DFT results

Crystal & Space group & Case & Theory & Result & experiment \\
\hline
NaGaH4 & F-43m & - & GAM & minimum optical phonon frequency ω_min at the Γ point (imaginary modes negative) -398.5 cm⁻¹; mean electronic dielectric constant ε∞ 2.864; isotropically averaged refractive index n(λ → ∞) 1.692; birefringence (ne − no) 0.000 & - \\
zinc sulfide & P6₃mc, No. 186 & (0001) biaxial strain, ε∥ = +3%, ε⊥ = 0 & r²SCAN & minimum optical phonon frequency ω_min at the Γ point (imaginary modes negative) 18.21 cm⁻¹; mean electronic dielectric constant ε∞ 5.440; isotropically averaged refractive index n(λ → ∞) 2.332; birefringence (ne − no) -0.027 & unstrained ZnS (phase not stated): electronic permittivity = 5.13, refractive index = 2.36 (optical region); unstrained ZnS (wurtzite, P63mc): size of the birefringence = 0.02 \\
Zr6ScGa2N3 & C2/m & - & r²SCAN & minimum optical phonon frequency ω_min at the Γ point (imaginary modes negative) 48.35 cm⁻¹ & - \\
Cd₄MgO₅ & I4/m, No. 87 & (100) biaxial strain, ε = -1% & SevenNet-0 (machine-learned potential) & minimum optical phonon frequency ω_min at the Γ point (imaginary modes negative) 94.58 cm⁻¹ & - \\
RhPt₃ & Pm-3m, No. 221 & under an applied pressure of 4 GPa & HSE06 & minimum optical phonon frequency ω_min at the Γ point (imaginary modes negative) 138.1 cm⁻¹ & - \\
Zn₃MgGe₄As₈ & P1, No. 1 & - & HSE06 & minimum optical phonon frequency ω_min at the Γ point (imaginary modes negative) 56.66 cm⁻¹ & - \\
HfTa2Mo & P4/mmm & - & GGA-PBEsol & minimum optical phonon frequency ω_min at the Γ point (imaginary modes negative) 79.46 cm⁻¹; e-ph resistivity at 300 K (I ∥ ab) 22.32 μΩ-cm; e-ph resistivity at 300 K (I ∥ c) 35.58 μΩ-cm; λep 0.973; mean free path of electrons at 300 K 2.831 nm & - \\
Ga5AlP3As3 & P3m1 & - & GGA-PBEsol & minimum optical phonon frequency ω_min at the Γ point (imaginary modes negative) 42.05 cm⁻¹; κl,avg (300 K) 25.16 W/(m·K); in-plane (⊥ c) lattice thermal conductivity at 300 K 30.36 W/(m·K); average κL at 300 K (isotopically pure) 25.62 W/(m·K) & - \\